First-principles data

We ran r2SCAN meta-GGA on In2GaAl2N5 [Imm2] and found that its formation energy is -0.8 eV per atom.
We ran SevenNet-l3i5 (machine-learned potential) on In2GaAl3Sb6 [P31m] and found that its formation energy is -0.1 eV per atom.
When GaN2Nb [P3m1] is calculated with MS-PBEl, the formation energy is -0.3 eV per atom.
When In2Mg6N [Fm-3m] is calculated with DFT (PBEsol), the formation energy is -0.3 eV per atom.
When AlMoN2 [P3m1] is calculated with DFT (PBEsol), the formation energy is -0.7 eV per atom.
When SnSi3Ge4 [R3m] is calculated with LAK (remark: doubtful: it includes the strain energy of another functional's geometry), the formation energy is 0.1 eV per atom.
When Mg4Se3Te [P63mc] is calculated with PET-OMat-S (machine-learned potential), the formation energy is -1.2 eV per atom.
We ran vdW-DF2 on Ag3CaGa2 [Cmmm] and found that its formation energy is -0.2 eV per atom.
We ran r2SCAN+SOC on HgIn2LaSi [I4mm] and found that its formation energy is -0.3 eV per atom.
When HgPb2Se6Sn3 [Cm] is calculated with HSE06 hybrid DFT, the formation energy is -0.4 eV per atom.
We ran optB86b-vdW on Rb2PdHg2Cl8 [C2/m] (remark: doubtful: it includes the strain energy of another functional's geometry) and found that its formation energy is -1.2 eV per atom.
We ran RPA@r2SCAN on TaW3 [P4/mmm] and found that its formation energy is -0.1 eV per atom.
We ran DFT (PBEsol) on Cd2Pd [P-3m1] and found that its formation energy is -0.2 eV per atom.
We ran rev-vdW-DF2 on Hf2S3Sn2Te5 [P1] (remark: doubtful: it includes the strain energy of another functional's geometry) and found that its formation energy is -0.7 eV per atom.
When Y3Cu2 [Cmmm] is calculated with PET-OMAD-S (machine-learned potential), the formation energy is -0.2 eV per atom.
We ran r2SCAN+D3(BJ) on H4KRb3 [Cmmm] and found that its formation energy is -0.3 eV per atom.